At the r2SCAN+rVV10 level, the band of the Si-O stretch of O bonded to Hf and Si (the lower in wavenumber of 2 such; one mode per cell) at the reacting site after the step O-H* + O-Hf(NEtMe)3* → (O)2Hf(NEtMe)2* + HNEtMe (earlier: Hf(NEtMe)4 binds at O-H and loses NEtMe as HNEtMe) on OH-terminated amorphous SiO₂ (4.1 OH nm⁻²) (1.5 nm² surface cell) (remark: one small patch, and a learned potential made the glass; the product may have lower forms) shows an average interatomic distance in the bonds that stretch of 1.610 angstrom, a k∥ (Cartesian, interatomic, along the bond) of 26.2 eV/Å² and a band composition (share of the assigned motion) of 67 %.

At the r2SCAN ΔSCF level, a Zn atom (neighbours O at 1.90, 1.94, 1.98 and 2.07 Å; nearest metal Zn at 2.92 Å) in amorphous In-Ga-Zn oxide (In:Ga:Zn = 1:1:2) (defect-free, quenched sample 2) (remark: not checked against measurements; a learned potential made the glass) shows a ΔBE(Zn 2p) relative to the Zn mean in the defect-free film of -0.52 eV.

According to rev-vdW-DF2//r2SCAN+rVV10, the reaction GaMe3 → GaMe2* + Me* (dissociative adsorption) on Rh(111) clean surface (0.99 nm² supercell) (remark: not checked against measurements; its electronic state is in doubt; other bonds change too; r2SCAN+rVV10's magnetism here may be an artefact) has an E(product) − E(separated reactants) of -2.40 eV.

At the ωB97X-D3(BJ) level, the gas-phase abstraction Rh(acac)3 + OH → Rh(CH3C(O)CHC(CH2)O)(acac)2 + H2O (acac: acetylacetonate) shows a Hirshfeld partial charge on the Rh atom of the first product of 0.56 e, a r(O–H) for the bond formed in the second product of 0.96 angstrom, a Mayer bond order (MBO) of the newly formed O–H bond in the second product of 1.00 and a Hirshfeld charge of the oxygen atom in the second product of -0.33 e.